TaMoIr2Co4 [Cmmm], uniaxial strain ∥ [001]: +1.5%, transverse dimensions constant
functional: PBEsol
electronic density of states near the Fermi level (within about 0.2 eV): 0.796 states/eV per atom
spin polarization around the Fermi energy: 10.09 %
largest local magnetic moment (spin contribution): 0.279 μ_B
energy difference ΔE with respect to the unstrained lattice: 3.815 meV per atom
uniaxial stress σ (positive in tension): 6.712 GPa